Computed values

GGA-PBEsol predicts that a single Ga adatom on clean InP(110) (remark: the same calculation in r2SCAN+rVV10 missed its lab check on metal adatoms) has an energy of adsorption from the free atom (negative for stable adsorption) of -2.262 eV.

RPBE//r2SCAN+rVV10 predicts that the etch step (*Ge)(*GeH)2GeH + NF2(g) → (*Ge)(*GeH)2Ge• + NHF2(g) (NF2• taking H) on hydrogen-terminated germanium (110) with one Ge-H bond per top-layer atom (simulation box with 1.36 nm² in-plane area) (remark: not checked against measurements) has an E_ads of the reactant (negative if bound) of 0.07 eV, an overall reaction energy (isolated reactants to isolated products) of -0.25 eV, a ΔE_rxn from isolated reactants to adsorbed products (before desorption) of -0.23 eV and an E_des of the gaseous product of -0.02 eV.

rev-vdW-DF2 predicts that the loss of one I atom from adsorbed SiI4 to the Co/Si-terminated CoSi2(110) surface, leaving SiI3* and I* has a TS Si···I distance (bond cleavage) of 2.83 Å, a magnitude of the TS imaginary frequency with the slab atoms held fixed of 28 cm^-1, a total net Bader charge of the adsorbed species in the TS geometry of -0.27 e and a zero-point energy contribution to the forward activation barrier of -0.01 eV.

r2SCAN + T-matrix and Boltzmann transport gives Al in an interstitial position in alpha-gallium sesquioxide (space group R-3c) (defects of charge +3 at 1×10²⁰ cm⁻³, no scattering by free electrons or holes, mean over crystal directions) (remark: this method missed its lab check on dopants that give free carriers; the defect's scattering is probably a little low) a phonon thermal conductivity degradation (T = 300 K) of 26 % and an extra thermal resistivity at T = 300 K of 21 m K/kW.

r2SCAN on r2SCAN+rVV10 geometries predicts that tantalum-doped 2H-MoS2 (P63/mmc) at a doping level of 5.8×10²⁰ atoms/cm³ (3.12% Mo-site substitution) (layered bulk, neutral dopants in a periodic supercell, undoped r2SCAN+rVV10 lattice parameters, without SOC) (remark: the same calculation in HSE06 missed its lab check) has a conductivity effective mass of the undoped host with the same number of holes in the rigid-band model of 0.845 mₑ and an unscreened plasma energy of the undoped host in the rigid-band approximation at the same hole concentration of 0.970 eV.

ωB97M-V//ωB97X-D3(BJ) gives gaseous BCl(iPr-amd) (name: chloro(N,N'-diisopropylacetamidinato)boron) (remark: not checked against measurements) an adiabatic electron affinity of 0.60 eV.

r²SCAN predicts that an O atom (bonded to 2 In, 1 Ga and 1 Zn; 3.51 Å from the defect) at interstitial H (charge +1; as a hydroxyl; nearest metals Ga at 2.4 Å, Ga at 2.5 Å, Ga at 2.6 Å, In at 2.8 Å and Zn at 2.8 Å) in amorphous indium gallium zinc oxide with an atomic ratio of In:Ga:Zn = 2:3:1 (remark: such values missed their lab check; a learned potential made the glass) has an electric quadrupole coupling constant C_Q of the O-17 nucleus of 5.55 MHz and an EFG asymmetry parameter η of 0.29.

r²SCAN predicts that As on Ga's site near the interface of HfO2 on GaAs(110) (4.9 Å into the GaAs from interface 2, the lower (110) face of GaAs against HfO2, at a site bonded to 4 As, Fermi level at the VBM of GaAs, against grey As and α-Ga) (remark: one site in one model; not checked against measurements) has a formation energy (q = +2) of 1.96 eV, a formation energy (q = +1) of 1.96 eV, a formation energy (q = 0) of 2.35 eV, a formation energy (q = -1) of 3.66 eV and a formation energy (q = -2) of 4.38 eV.

PBEsol ΔSCF on r2SCAN+rVV10 geometries gives an O atom (bonded to Ru, and to 2 Hf of the surface; one of 2 alike) of intact adsorbed RuO4 on pristine monoclinic HfO2(001) (adsorbate coverage of 0.95 per nm²) (remark: not checked against measurements; the surface is metastable, as it has a lower form; a bond of the surface opens) an O 1s binding energy minus that of O bonded to Ru in gaseous RuO4 of -2.79 eV.

harmonic transition-state theory on optB88-vdW//rev-vdW-DF2 predicts that the decomposition CH3CNC(CH)CH2* → CH2C(CH)N* + CH3C* on θ-CuAl2(101) with Al/Cu termination (remark: the same calculation in rev-vdW-DF2 missed its lab check on barriers; the surface itself rearranges; a lower minimum than the products' lies just after the saddle) has a log10 of the site-normalized backward rate constant in s⁻¹ at unit coverages, 300 °C of 0.0.

rev-vdW-DF2 gives HCOO adsorbed on Ir(111) already carrying 2.9 PF3 adsorbates per square nanometre (slab area 1.03 × 10⁻¹⁴ cm² per cell) a shortest O–Ir bond length between adsorbate and surface of 2.11 Å, a d_O–C of the adsorbed species of 1.27 Å and a d_C–H of the adsorbed species of 1.10 Å.

r²SCAN gives an O atom (bonded to 1 Ga and 3 Zn at 1.86 to 2.16 Å) in amorphous Ga-Zn-O with Ga:Zn = 1:5 (defect-free quenched configuration #3) (remark: such values missed their lab check; a learned potential made the glass) an electric quadrupole coupling constant C_Q of the O-17 nucleus of -3.42 MHz and an EFG asymmetry parameter η of 0.88.